{"formula": "GeSb7Ti4", "sg": "Pm", "case": "neutral Ti vacancy (site 4 of 4), supercell size: 24 atoms, reference: pure elements", "xc": "PBEsol", "defect formation energy [eV]": 2.31}
{"formula": "Ti2In", "sg": "P63/mmc", "case": "neutral O interstitial, 36-atom cell, from the pure elements", "xc": "r²SCAN", "remark": "doubtful: the cell, or its vacuum, may be too small for this result", "defect formation energy [eV]": -4.50}
{"formula": "CuPd9Pt2", "sg": "P4/mmm", "case": "neutral Cu-on-Pt antisite defect, supercell size: 48 atoms, reference: pure elements", "xc": "r²SCAN", "defect formation energy [eV]": -0.09}
{"formula": "ordered InP0.5Sb0.5", "sg": "P1", "case": "neutral In vacancy (site 2 of 4), supercell size: 32 atoms, reference: pure elements", "xc": "PET-MAD-S 1.6 (machine-learned potential)", "defect formation energy [eV]": 2.70}
{"formula": "Ca3Cu2Ga9", "sg": "C2/m", "case": "neutral Ga vacancy (6-fold site), 28-atom cell, from the pure elements", "xc": "r²SCAN", "defect formation energy [eV]": 1.14}
{"formula": "As3HfLaZn", "sg": "P21/m", "case": "neutral Zn-on-As antisite defect (next to 1 Hf, 2 La and 3 Zn), supercell size: 24 atoms, reference: pure elements", "xc": "OFR2", "remark": "doubtful: it includes the strain energy of another functional's geometry", "defect formation energy [eV]": 2.31}
{"formula": "PbSnS2", "sg": "P3m1", "case": "neutral Pb vacancy, 36-atom cell, from the pure elements", "xc": "rVV10", "defect formation energy [eV]": 1.44}
{"formula": "Ag4Sn3Sr2Zn", "sg": "P-4m2", "case": "neutral Ag vacancy (site 2 of 3), supercell size: 30 atoms, reference: pure elements", "xc": "r²SCAN", "defect formation energy [eV]": 0.75}
{"formula": "Ag4Al3", "sg": "R3", "case": "neutral Ag vacancy (site 1 of 2), silver-rich, 28 atoms/cell", "xc": "LDA", "remark": "doubtful: it includes the strain energy of another functional's geometry", "defect formation energy [eV]": 0.92}
{"formula": "ordered Mg0.4Cd0.6Te", "sg": "Cm", "case": "neutral Te vacancy (site 2 of 5), supercell size: 30 atoms, reference: pure elements", "xc": "LDA", "remark": "doubtful: it includes the strain energy of another functional's geometry", "defect formation energy [eV]": 3.51}
{"formula": "AsCu3S4", "sg": "P-43m", "case": "neutral Cu vacancy, supercell size: 32 atoms, reference: pure elements", "xc": "BEEF-vdW", "remark": "doubtful: it includes the strain energy of another functional's geometry", "defect formation energy [eV]": 0.36}
{"formula": "Au5Ag2Zn5", "sg": "C2/m", "case": "neutral Zn-on-Au antisite (next to 2 Ag, 3 Au and 7 Zn), 36-atom cell, from the pure elements", "xc": "r²SCAN", "defect formation energy [eV]": 0.35}
{"formula": "ordered Mg0.25Cd0.125Zn0.625O", "sg": "P3m1", "case": "neutral Cd-on-Mg antisite defect (site 2 of 2), supercell size: 48 atoms, reference: pure elements", "xc": "PBEsol", "defect formation energy [eV]": 3.45}
{"formula": "Al3Co", "sg": "P42/mnm", "case": "neutral Al-on-Co antisite defect, aluminum-rich, 32 atoms/cell", "xc": "SevenNet-0 (machine-learned potential)", "defect formation energy [eV]": 0.13}
{"formula": "Pd12Ti3Y", "sg": "P4/mmm", "case": "neutral Pd vacancy (site 2 of 5), supercell size: 32 atoms, reference: pure elements", "xc": "MACE-MPA-0 (machine-learned potential)", "defect formation energy [eV]": 2.14}
{"formula": "ordered Sn0.125Ge0.625Si0.25", "sg": "Pm", "case": "neutral Ge-on-Sn antisite defect, supercell size: 32 atoms, reference: pure elements", "xc": "TPSS", "remark": "doubtful: it includes the strain energy of another functional's geometry", "defect formation energy [eV]": -0.45}
{"formula": "ordered Cd0.8Hg0.2S0.8Se0.2", "sg": "Cm", "case": "neutral S vacancy (site 2 of 4), supercell size: 30 atoms, reference: pure elements", "xc": "SG4", "defect formation energy [eV]": 2.58}
{"formula": "ZrSeTe", "case": "neutral Se vacancy in a sheet, 36-atom cell, from the pure elements", "xc": "PBEsol", "defect formation energy [eV]": 2.67}
{"formula": "As6In7Sb", "sg": "P1", "case": "neutral In vacancy (site 1 of 7), supercell size: 28 atoms, reference: pure elements", "xc": "mBEEF", "remark": "doubtful: it includes the strain energy of another functional's geometry", "defect formation energy [eV]": 3.44}
{"formula": "CsLuTe2", "sg": "R-3m", "case": "neutral Cs vacancy, supercell size: 28 atoms, reference: pure elements", "xc": "PET-OMat-S (machine-learned potential)", "defect formation energy [eV]": 1.78}
{"formula": "Br4HgPb2", "sg": "C2/m", "case": "neutral Br-on-Hg antisite defect, supercell size: 35 atoms, reference: pure elements", "xc": "r²SCAN+rVV10+SOC", "remark": "doubtful: it includes the strain energy of another functional's geometry", "defect formation energy [eV]": -0.08}
{"formula": "SrNb6Sn6", "sg": "P6/mmm", "case": "neutral Sr-on-Sn antisite (site 3 of 3), 26-atom cell, from the pure elements", "xc": "PBEsol", "defect formation energy [eV]": 1.17}
{"formula": "FrKCl2", "sg": "R-3m", "case": "neutral K interstitial, 28-atom cell, from the pure elements", "xc": "LDA", "remark": "doubtful: it includes the strain energy of another functional's geometry", "defect formation energy [eV]": 1.06}
{"formula": "Bi2S6Ta3", "sg": "P63/mcm", "case": "neutral S-on-Bi antisite defect, supercell size: 44 atoms, reference: pure elements", "xc": "PBEsol", "defect formation energy [eV]": 0.72}